DFT results

layer of adsorbed cyclopentadienyl (Cp) on the Si-terminated (110) surface of Mo5Si3, 1.68 nm² surface supercell by rev-vdW-DF2 => work function (0.6 per nm²) 4.70 eV, mean Bader charge per adsorbate (0.6 per nm²) -1.35 e, work function (1.2 per nm²) 4.54 eV, mean Bader charge per adsorbate (1.2 per nm²) -1.37 e, work function (1.8 per nm²) 4.39 eV, mean Bader charge per adsorbate (1.8 per nm²) -1.38 e
initially bare W(110), after adsorbing 10.6 I per nm², 0.85 nm² cell by rev-vdW-DF2//r2SCAN+rVV10 (remark: a rebuilt layer, which a real surface needn't reach; r2SCAN+rVV10 missed its lab check on level shifts) => work function 5.37 eV, change in work function from the unmodified surface 0.37 eV
Co1 Si1 (P2_13), unsupported 0.62-nm-thick nanosheet with (110) faces, made, 12 atomic planes, Si termination top and bottom (termination plane 0.58 Å above the next Co/Si plane), top face covered by 3.7 Cl/nm² in an ordered layer by PBEsol on rescaled r2SCAN geometries (remark: this method missed its lab check on elements' work functions) => work function (mean of the top and bottom faces) 4.79 eV
adlayer of acac on Al/Cu-terminated η2-CuAl(001) (axes b < c < a), 1.23 nm² cell, acac: acetylacetonate by rev-vdW-DF2 => work function (0.8 per nm²) 3.36 eV, mean Bader charge per adsorbate (0.8 per nm²) -1.05 e, work function (1.6 per nm²) 2.94 eV, mean Bader charge per adsorbate (1.6 per nm²) -1.08 e, work function (2.4 per nm²) 2.72 eV, mean Bader charge per adsorbate (2.4 per nm²) -1.11 e
Al1 Nb3 (Pm-3n), unsupported 1.76-nm-thick nanosheet with (100) faces, made, 13-atomic-layer film, mixed Al–Nb termination at each surface by r2SCAN (remark: this method missed its lab check on elements' work functions; magnetic here, unlike the bulk, perhaps spuriously) => work function 4.18 eV
Al3 Pt2 (P-3m1), unsupported 0.63-nm-thick nanosheet with (01-12) faces, made, thickness of 9 atomic planes by RPBE on rescaled r2SCAN geometries (remark: this method missed its lab check on elements' work functions) => work function 4.33 eV
bare Co(0001), 0.63 nm² cell by rev-vdW-DF2//r2SCAN+rVV10 => work function 5.24 eV
Mo1 P1 (P-6m2), unsupported 1.11-nm-thick nanosheet with (0001) faces, made, 7 atomic layers thick, Mo-terminated top and bottom, top side covered with 5.5 ordered Cl adatoms per nm² by PBEsol on rescaled r2SCAN geometries (remark: this method missed its lab check on elements' work functions) => work function (mean of the top and bottom faces) 4.31 eV
bare HfN(100) following fluorine adsorption, 14.7 × 10¹⁴ cm⁻² F added, surface unit cell of 0.81 nm² by rev-vdW-DF2//r2SCAN+rVV10 (remark: a rebuilt layer, which a real surface needn't reach; r2SCAN+rVV10's magnetism here may be an artefact) => work function 5.92 eV, change in work function from the unmodified surface 3.09 eV
one Ca atom on a free-standing octahedral (1T) TiS2 monolayer missing one S atom from its upper face, at its adsorption site for approach from above, sheet supercell of 47 atoms by r2SCAN+rVV10 => work function (on the atom's side) 4.66 eV
Al3 Os2 (I4/mmm), unsupported 1.32-nm-thick nanosheet with (110) faces, made, thickness of 6 atomic planes by RPBE on rescaled r2SCAN geometries (remark: this method missed its lab check on elements' work functions) => work function 4.70 eV
Al2 Cu1 (I4/mcm), unsupported 0.99-nm-thick nanosheet with (110) faces, made, 9 atomic layers, Al termination on both faces, as-cut d12 = 1.35 Å to the subsurface Al layer, ordered Cl overlayer on the top face, coverage 4.9 atoms nm⁻² by r2SCAN (remark: this method missed its lab check on elements' work functions) => work function (mean of the top and bottom faces) 4.47 eV
initially bare Ag(111), after adsorbing 1.2 H per nm², 0.86 nm² cell by r2SCAN+rVV10 (remark: this method missed its lab check on level shifts) => work function 4.53 eV, change in work function from the unmodified surface 0.03 eV
ScAl (Pm-3m), free-standing 0.45 nm diameter [110] nanowire, 4 atoms per repeat, as Al2Sc2 by r2SCAN (remark: this method missed its lab check on elements' work functions; magnetic here, unlike the bulk, perhaps spuriously; counted from a Fermi level inside its gap) => work function 3.30 eV
Al3Zr (I4/mmm), free-standing 0.96 nm diameter [110] nanowire, D023 structure, 24 atoms per repeat, as Al18Zr6 by RPBE on rescaled r2SCAN geometries (remark: this method missed its lab check on elements' work functions) => work function 3.92 eV
Al1 Cu3 (Pmmn), unsupported 0.84-nm-thick nanosheet with (100) faces, made, 4-layer slab, cell setting with a shorter than b by r2SCAN (remark: this method missed its lab check on elements' work functions) => work function 4.86 eV
Ni1 Si1 (Pnma), unsupported 1.28-nm-thick nanosheet with (100) faces, made, atomic layers: 20, termination: Si on Ni (both surfaces), as-cut outer layer spacing: 0.87 Å, adsorbate: F (ordered, top surface), coverage: 5.4 atoms/nm² by PBEsol on rescaled r2SCAN geometries (remark: this method missed its lab check on elements' work functions) => work function (mean of the top and bottom faces) 5.38 eV
Al3 Cu2 (P-3m1), unsupported nanowire of diameter 0.74 nm with its axis along [2-1-10], made, 12-atom Al7Cu5 repeat unit by r2SCAN (remark: this method missed its lab check on elements' work functions; partly reconstructed from the ideal cut; may not be converged in k-points) => work function 4.29 eV
N-covered CoSi2(111), Si-Co-Si trilayer terminated (0.9 N per nm², starting from the bare surface), surface unit cell of 1.10 nm² by r2SCAN+rVV10 (remark: a rebuilt layer, which a real surface needn't reach; r2SCAN+rVV10's magnetism here may be an artefact) => work function 5.04 eV, change in work function from the unmodified surface -0.29 eV
initially clean Mo(100) after adsorption of 7.6 H atoms per nm², surface unit cell of 0.79 nm² by rev-vdW-DF2//r2SCAN+rVV10 (remark: r2SCAN+rVV10 missed its lab check on level shifts; r2SCAN+rVV10's magnetism here may be an artefact) => work function 4.93 eV, change in work function from the unmodified surface 0.57 eV
Al3 Ir1 (P6_3/mmc), unsupported nanowire of diameter 0.43 nm with its axis along [2-1-10], made, 4-atom Al3Ir repeat unit by PBEsol on rescaled r2SCAN geometries (remark: this method missed its lab check on elements' work functions; run without spin, though it may be magnetic) => work function 3.71 eV
N(CH3)2 adlayer on the Al-terminated NiAl(100) surface, 1.0 nm² surface supercell by rev-vdW-DF2 (remark: a forced packing, past saturation) => work function (7.0 per nm²) 3.23 eV, mean Bader charge per adsorbate (7.0 per nm²) -0.83 e
TiSi2 (Fddd), free-standing 1.24 nm thick (111) film, with a the shortest axis and c the longest, 20 atomic layers, both faces Si-terminated and cut 0.28 Å above the next Si layer, with 4.4 Cl atoms/nm² adsorbed in an ordered layer on the top face by RPBE on rescaled r2SCAN geometries (remark: this method missed its lab check on elements' work functions) => work function (mean of the top and bottom faces) 4.83 eV
initially bare Au(111), after adsorbing 6.9 F per nm², 0.87 nm² cell by rev-vdW-DF2//r2SCAN+rVV10 (remark: a rebuilt layer, which a real surface needn't reach; r2SCAN+rVV10 missed its lab check on level shifts) => work function 6.89 eV, change in work function from the unmodified surface 1.45 eV